DFT results

[hybrid DFT (HSE06)] ordered In₀.₆Ga₀.₄As₀.₂Sb₀.₈ (Imm2, orthorhombic): calculated electronic band gap = 0.2 eV
[HSE12] ordered Sc₀.₅Ga₀.₂₅Al₀.₂₅N (P4/mmm, tetragonal), at 3 GPa: calculated electronic band gap = 2.1 eV
[r2SCAN+D3(BJ)] H2HgNCl (Pmma), +1% uniaxial strain along [010]: calculated electronic band gap = 3.0 eV
[DFT (PBEsol)] LaTiBN (P4/nmm): calculated electronic band gap = 0.0 eV